Within r²SCAN, Cr$_4$C$_3$N (R3m, no. 160) is found to have a net magnetic moment of 0.0 μB/atom.
Within r²SCAN, the (2 0 1) surface of Ta$_2$V$_2$C$_3$ (tantalum vanadium carbide) (C2/m, no. 12) is found to have a work function of 3.8 eV.
Within r2SCAN+rVV10, zincblende MgSe is found to have a density of 3.29 g/cm³ and a cohesive energy of 3.71 eV/atom. When MgSe (phase not stated) is measured, the cohesive energy is 662 kJ/mol (heats of formation). When MgSe (rock salt, Fm-3m) is measured, the density is 4.2 g/cm³.
Within r2SCAN+rVV10, TiTa$_2$Si$_6$ (titanium tantalum silicide) (P6$_2$22, no. 180) is found to have a volume of 14 Å³/atom.
intermetallic FeRu$_2$Bi (Fm$\bar{3}$m, no. 225) was studied in r²SCAN, where its volume equals 16 Å³/atom.
Within r2SCAN+rVV10, CaMgTe2 (R-3m) is found to have a density of 4.59 g/cm³, an energy above competing phases of 34 meV/atom and a cohesive energy of 3.70 eV/atom.
Within r²SCAN, Mg$_2$Ti$_2$C (magnesium titanium carbide) (P$\bar{3}$m1, no. 164) is found to have a net magnetic moment of 0.0 μB/atom.
The (0001) surface of NaCdAs$_7$O$_{18}$ (R3m, no. 160) was studied in r2SCAN+rVV10 (remark: may be polar), where its surface energy equals 1.0 J/m2.